At the r2SCAN level, orthorhombic cesium niobium oxide CsNbO3 (Pbcm, No. 57) shows a D_calc of 4.33 g/cm³, a formation energy with respect to competing phases of 108 meV per atom and an atomization energy per atom of 5.75 eV atom⁻¹.

According to PBEsol, CaNbO3 (Pnma) has a D_calc of 4.98 g/cm³, a formation energy with respect to competing phases of 54 meV per atom and a DOS at the Fermi level of 0.33 per eV per atom.

According to r2SCAN+D4, As2Se3 (P21212) has a D_calc of 4.47 g/cm³ and a formation energy with respect to competing phases of 32 meV per atom. In experiments on As2Se3 (amorphous), the density is 4.6 g/cm³.

According to r2SCAN, tetragonal cesium barium niobium oxide CsBa2Nb3O10 (P4/mmm, No. 123) has a D_calc of 5.63 g/cm³, a formation energy with respect to competing phases of -9 meV per atom and an atomization energy per atom of 6.33 eV atom⁻¹.

According to r2SCAN, hexagonal sodium lithium titanium boride NaLi4Ti10B24 (P6/mmm, No. 191) has a D_calc of 3.28 g/cm³, a formation energy with respect to competing phases of 6 meV per atom, an atomization energy per atom of 6.10 eV atom⁻¹ and a DOS at the Fermi level of 0.12 per eV per atom.

At the r2SCAN level, tetragonal Hf2Hg4Zn intermetallic (P4/mmm, No. 123) shows a D_calc of 13.89 g/cm³, a formation energy with respect to competing phases of 138 meV per atom, an atomization energy per atom of 2.27 eV atom⁻¹ and a DOS at the Fermi level of 0.66 per eV per atom.

At the r2SCAN level, CaCoPt4AuSn (P4/mmm) shows a D_calc of 14.98 g/cm³, a formation energy with respect to competing phases of 94 meV per atom, an atomization energy per atom of 5.01 eV atom⁻¹ and a DOS at the Fermi level of 0.33 per eV per atom.

According to r2SCAN, hexagonal Na4Pt3Bi2 intermetallic (P-62m, No. 189) has a D_calc of 8.91 g/cm³, a formation energy with respect to competing phases of 116 meV per atom, an atomization energy per atom of 3.22 eV atom⁻¹ and a DOS at the Fermi level of 0.41 per eV per atom.

At the r2SCAN+rVV10 level, KNaCa3Co8Ge8 (I4mm) shows a D_calc of 5.68 g/cm³, a formation energy with respect to competing phases of 42 meV per atom, an atomization energy per atom of 4.16 eV atom⁻¹ and a DOS at the Fermi level of 0.35 per eV per atom.

According to r2SCAN, triclinic Au4Ge3P5 (P1, No. 1) has a D_calc of 8.16 g/cm³, a formation energy with respect to competing phases of 35 meV per atom, an atomization energy per atom of 3.66 eV atom⁻¹ and a DOS at the Fermi level of 0.17 per eV per atom.

According to r2SCAN, Nd2MgSiO6 (P21/c) has a D_calc of 6.74 g/cm³ and a formation energy with respect to competing phases of 43 meV per atom.

According to r2SCAN+rVV10, orthorhombic ordered Cs2In1.5Al0.5SiP4 (P21212, No. 18) has a D_calc of 4.02 g/cm³, a formation energy with respect to competing phases of 2 meV per atom and an atomization energy per atom of 3.49 eV atom⁻¹.

According to PBEsol, V2O5 (Fdd2) has a D_calc of 2.06 g/cm³ and a formation energy with respect to competing phases of 34 meV per atom. When V2O5 (rhombic, Pmmn) is measured, the density is 3.357 g/cm³ (291 K).

At the r2SCAN level, Na7Li (P4/nmm) shows a D_calc of 0.98 g/cm³, a formation energy with respect to competing phases of 7 meV per atom, an atomization energy per atom of 1.13 eV atom⁻¹ and a DOS at the Fermi level of 0.43 per eV per atom.

According to r2SCAN, monoclinic Ta6Ru6AsTe23 (Cm, No. 8) has a D_calc of 7.80 g/cm³, a formation energy with respect to competing phases of 23 meV per atom, an atomization energy per atom of 4.30 eV atom⁻¹ and a DOS at the Fermi level of 0.09 per eV per atom.

According to r2SCAN, rhombohedral Sc3MgNi4 intermetallic (R-3m, No. 166) has a D_calc of 5.39 g/cm³, a formation energy with respect to competing phases of 28 meV per atom and a DOS at the Fermi level of 0.63 per eV per atom.